Au$_{2}$RhZn$_{8}$ [C2/m, No. 12] by r2SCAN → mean Bader basin volume (Rh) 18.9 Å³, mean Bader basin volume (Au) 21.9 Å³, mean Bader basin volume (Zn) 13.3 Å³
Al$_{2}$Th$_{3}$ [P4/mbm, No. 127] by r2SCAN → calculated band gap 0.00 eV; vs measured: band gap = 0 eV (tetragonal, a metal, no gap)
LaPt$_{2}$Si$_{2}$ [P4/nmm, No. 129] by r2SCAN → states at Fermi level with spin-orbit coupling 0.48 per eV per atom, cohesive energy with spin-orbit coupling 5.87 eV/atom
K2Cu(SeO3)2 [C2/m] by r2SCAN → energy above hull 0.0 meV/atom, cohesive energy 3.78 eV/atom, density 3.94 g/cm³
FeNa$_{3}$O$_{8}$Tl$_{3}$ [C2/m, No. 12] by r2SCAN → net magnetic moment 0.00 μB/atom
YMnGaO5 [Pbam] by HSE06 → calculated least direct gap 3.48 eV
Cs2ZnPdF6 [Fm-3m] by r2SCAN → field gradient Vzz (Cs) -0.026 ×10²¹ V/m², field gradient's asymmetry (Cs) 0.00, quadrupole coupling size (Cs) 0.0022 MHz, highest NQR line (Cs) 0.0005 MHz, field gradient Vzz (Zn) 0.128 ×10²¹ V/m², field gradient's asymmetry (Zn) 0.00
Ga$_{3}$Ir$_{4}$Sc [P4/mmm, No. 123] by r2SCAN → unscreened plasma energy of free electrons 3.84 eV, least unscreened plasma energy over polarisations 3.47 eV, lowest plasmon 20.12 eV, sunlight absorbed by an opaque piece 48 %, daylight through a 10 nm film 26 %, width of hyperbolic range 0.00 eV
SrMg14NiO16 [Pmmm] by r²SCAN+U shifted to the HSE06 gap → refractive index at 589 nm (along a) 1.77, refractive index at 589 nm (along b) 1.75, refractive index at 589 nm (along c) 1.74
Cu$_{2}$Ge$_{3}$La$_{2}$ [Cmcm, No. 63] by r2SCAN → reflectance (450 nm) 50 %, reflectance (550 nm) 51 %, reflectance (633 nm) 52 %, reflectance (650 nm) 52 %
Ca2ZnAl7 [P4mm] by r2SCAN → unscreened plasma energy of free electrons 4.25 eV, least unscreened plasma energy over polarisations 2.17 eV, lowest plasmon 13.50 eV, sunlight absorbed by an opaque piece 39 %, daylight through a 10 nm film 12 %, width of hyperbolic range 0.00 eV
Zr3Au2Zn4 [C2/m] by r2SCAN → plasma frequency 3.90 eV, rms Fermi velocity 4.19 ×10⁵ m/s, resistivity times mean free path 14.5 ×10⁻¹⁶ Ω m², lowest plasma frequency 3.17 eV, highest plasma frequency 5.03 eV, resistivity times mean free path along best axis 8.99 ×10⁻¹⁶ Ω m²